Computed values

H loss from SiH$_3$N(CH$_3$)$_2$* to give SiH$_2$N(CH$_3$)$_2$* and H* on the Si-terminated (10$\bar{1}$2) facet of NbSi$_2$ already carrying 16.3 F adatoms per nm², surface cell area 1.53 nm² by RPBE//rev-vdW-DF2 (remark: the layer has a lower arrangement that the search missed; the surface itself rearranges; the layer rearranges into a higher form than its reference, and a lower one may exist; may include a further rebuilding of the surface; it binds differently on the clean surface) → ΔE$_a$,app (covered − clean), with gas-phase reference states 1.86 eV
the reaction HCOOH* → COOH* + H* on Mo(110) precovered with 2.3 (EtCp) per nm², 1.75 nm² cell by optB88-vdW//rev-vdW-DF2 (remark: the same calculation in rev-vdW-DF2 missed its lab check on clean surfaces' barriers; the barrier may be far too high, as the path may not begin at the reactant's lowest pose; the clean surface's cell may differ in width) → ΔE$_a$,app (covered − clean), with gas-phase reference states 0.18 eV
reaction Rh(MeCp)(chd)* → Rh(MeCp)* + chd* on Rh(211) precovered with 11.2 H per nm², 1.78 nm² cell, chd: 1,3-cyclohexadiene by RPBE//rev-vdW-DF2 (remark: DFT didn't follow the whole path; an earlier saddle may be higher; the clean surface's value is doubtful; it binds differently on the clean surface) → ΔE$_a$,app (covered − clean), with gas-phase reference states 1.90 eV
the reaction MoF5* → MoF4* + F* on Si-terminated tetragonal MoSi2(112) precovered with 14.5 F per nm², 1.24 nm² cell by rev-vdW-DF2 (remark: this method missed its lab check on clean surfaces' barriers; the layer has a lower arrangement that the search missed; the surface itself rearranges; counts from the reactant's rearranged layer; the top may be too high, as its layer is in a higher form than the reactant's; may include a further rebuilding of the surface; it binds differently on the clean surface) → ΔE$_a$,app (covered − clean), with gas-phase reference states 3.47 eV